{"formula": "adsorbate-free Nb(110) surface", "case": "ordered monolayer of the phosphonic acid C18H39O3P (R-PO(OH)2 → RPO3H* + ½ H2, R = octadecyl), molecular coverage 4.34 nm⁻², 1 per periodic cell", "xc": "rev-vdW-DF2", "number of gauche bonds in the tails [per cell]": 0, "mean number of bonds to the surface [per molecule]": 4, "mean bond length from the molecule's O to the surface's Nb [Å]": 2.32}